Task: estimate the PET-OMAD-S (machine-learned potential) result for Lu₄AsTe₃ in Cmmm.
Answer: lowest Γ-point phonon frequency excluding acoustic modes (imaginary reported as negative) 20.08 cm^-1

Task: estimate the MACE-MPA-0 (machine-learned potential) result for Mg₂La₂Sb₂O in I4/mmm.
Answer: lowest Γ-point phonon frequency excluding acoustic modes (imaginary reported as negative) 66.60 cm^-1